DFT results

Within r²SCAN with the gap of HSE06, with independent particles, orthorhombic calcium zirconium trioxide (Pnma) is found to have a film k at 365 nm of 0.00 and a film n at 365 nm of 2.10.